Simulation summary

## the reaction CH3CCHC(C)O* → CH3CCHCC* + O* on Mo(321)
rev-vdW-DF2 results
C-O distance in the transition state (breaking bond): 1.90 Å
magnitude of the transition state's imaginary frequency (rigid slab): 434 cm-1
net Bader charge on the adsorbate in the transition state: -2.57 e
zero-point correction to the forward barrier: -0.06 eV

## loss of one O atom from adsorbed CCO to the Rh(111) surface, leaving C2* and O*, at an oxygen precoverage of 7.9 atoms per nm², slab area 1.01 × 10⁻¹⁴ cm² per cell
rev-vdW-DF2 results
remark: the layer rearranges into a higher form than its reference, and a lower one may exist; the search may have missed a lower arrangement of the layer
C-O distance in the transition state (breaking bond): 1.90 Å
magnitude of the transition state's imaginary frequency (rigid slab): 471 cm-1
net Bader charge on the adsorbate in the transition state: -1.01 e
zero-point correction to the forward barrier: -0.09 eV

## COH* dissociation to OH* + C* on C49-TiSi2(021) (Si termination, a < c < b setting)
rev-vdW-DF2 results
C-O distance in the transition state (breaking bond): 1.71 Å
magnitude of the transition state's imaginary frequency (rigid slab): 262 cm-1
net Bader charge on the adsorbate in the transition state: -2.17 e
zero-point correction to the forward barrier: -0.02 eV

## dissociation of adsorbed CHCHO into adsorbed C2H2 and O on Cu(111)
rev-vdW-DF2 results
C-O distance in the transition state (breaking bond): 1.95 Å
magnitude of the transition state's imaginary frequency (rigid slab): 430 cm-1
net Bader charge on the adsorbate in the transition state: -1.08 e
zero-point correction to the forward barrier: -0.08 eV

## the reaction HCOOH* → HCO* + OH* on Ru(10-15) precovered with 0.6 cymene per nm², 1.69 nm² cell, cymene: p-cymene
rev-vdW-DF2 results
remark: the search may have missed a lower arrangement of the layer
C-O distance in the transition state (breaking bond): 1.93 Å
magnitude of the transition state's imaginary frequency (rigid slab): 263 cm-1
net Bader charge on the adsorbate in the transition state: -0.69 e
zero-point correction to the forward barrier: -0.07 eV

## breakdown of COH already adsorbed on Co/Si-terminated CoSi(100) into OH* and adsorbed C
rev-vdW-DF2 results
C-O distance in the transition state (breaking bond): 2.11 Å
magnitude of the transition state's imaginary frequency (rigid slab): 237 cm-1
net Bader charge on the adsorbate in the transition state: -2.01 e
zero-point correction to the forward barrier: -0.07 eV

## the reaction CO* → C* + O* on Ir(111)
rev-vdW-DF2 results
C-O distance in the transition state (breaking bond): 1.82 Å
magnitude of the transition state's imaginary frequency (rigid slab): 471 cm-1
net Bader charge on the adsorbate in the transition state: -0.90 e
zero-point correction to the forward barrier: -0.08 eV